Al3P2Sb [P3m1] was studied in GGA-PBE (remark: doubtful: it includes the strain energy of another functional's geometry), where its ΔE_f equals -0.41 eV per atom.

Within SevenNet-l3i5 (machine-learned potential), Cu2Co3Ni3 [P4mm] is found to have a ΔE_f of 0.03 eV per atom.

Within GGA-PBE, K6BiSbO8 [P2] is found to have a ΔE_f of -1.50 eV per atom.

Within GGA-PBE, TiYAl2O6 [P-3m1] is found to have a ΔE_f of -3.02 eV per atom.

Within MACE-MPA-0 (machine-learned potential), Ge2BiSbTe5 [P1] (P1 order with 56% unlike pairs) is found to have a ΔE_f of -0.13 eV per atom.

Within GGA-PBEsol, MgHg2Se3 [Immm] is found to have a ΔE_f of -0.44 eV per atom.

Nd2Ni9B6 [P6/mmm] was studied in GGA-PBE, where its ΔE_f equals -0.33 eV per atom.

V2S5 [Cmmm] was studied in GGA-PBE, where its ΔE_f equals -0.40 eV per atom.

AuAg8In2Sb [Amm2] was studied in GGA-PBEsol, where its ΔE_f equals 0.00 eV per atom.

Within rSCAN, MgCo6Ge6 [P6/mmm] (remark: doubtful: it includes the strain energy of another functional's geometry) is found to have a ΔE_f of -0.12 eV per atom.

Within PET-OMat-S (machine-learned potential), Hf2Zr3In [P-6m2] is found to have a ΔE_f of -0.07 eV per atom.

PbSi5Ge6 [P3m1] was studied in GGA-PBE, where its ΔE_f equals 0.13 eV per atom.

PbSi2CGe2 [Cm] was studied in PET-OMAD-S (machine-learned potential), where its ΔE_f equals 0.31 eV per atom.

Within GGA-PBEsol, HfRuN2 [P3m1] (remark: doubtful: the cells may differ in a second way, such as a distortion that only some of them made, so their differences needn't come from the stated change) is found to have a ΔE_f of -0.45 eV per atom.

Within GGA-PBE, Ni6InBi [Pmm2] is found to have a ΔE_f of 0.02 eV per atom.

Within optB88-vdW, Au2IBr [I41md] (remark: doubtful: it includes the strain energy of another functional's geometry) is found to have a ΔE_f of -0.24 eV per atom.

ScInN2 [C2] was studied in GGA-PBEsol (remark: doubtful: it includes the strain energy of another functional's geometry), where its ΔE_f equals -0.90 eV per atom.

Zn3SeTe2 [I-4m2] was studied in GGA-PBEsol, where its ΔE_f equals -0.47 eV per atom.

Mn2SeTe [C222] was studied in r²SCAN (remark: doubtful: it includes the strain energy of another functional's geometry), where its ΔE_f equals -0.73 eV per atom.

BaSrHf2O6 [Fm-3m] was studied in LDA (remark: doubtful: it includes the strain energy of another functional's geometry), where its ΔE_f equals -3.69 eV per atom.

Within GGA-PBEsol, PbLa2SnO6 [R3] (remark: doubtful: it includes the strain energy of another functional's geometry) is found to have a ΔE_f of -2.42 eV per atom.

MoSeTe [R3m] was studied in vdW-DF2, where its ΔE_f equals -0.34 eV per atom.

CdZnHf4O10 [Amm2] was studied in GGA-PBEsol, where its ΔE_f equals -3.01 eV per atom.

InGe2GaSe5 [P3m1] was studied in rVV10, where its ΔE_f equals -0.34 eV per atom.